Simulation summary

According to r2SCAN+rVV10, a neutral vacant Ni site (next to 4 N) in tetragonal RbNiC2N2Br in #139 (pure-element reservoirs, 28-atom supercell) (remark: doubtful: the cell isn't fully relaxed) has a formation energy of 4.13 eV.
According to r2SCAN meta-GGA, cubic Ba2NiSbO6 in #225 has a density of states within about 0.4 eV of the Fermi level of 0.183 states/eV per atom, a shear modulus (Hill average) of 92.61 GPa, a Young's modulus (Hill average) of 231.2 GPa, an elastic constant C11 of 248.2 GPa, an elastic constant C12 of 105.2 GPa and an elastic constant C44 of 110.1 GPa.
According to WC, the (11-20) surface of trigonal GaAlNP in #156 (3.5 Å slab) has an ionization potential of 5.51 eV.
According to PET-OMat-S (machine-learned potential), an In substitutional on Zn in hexagonal SrPtZn in #187 (1/8 substitution) has a substitution energy of 0.25 eV.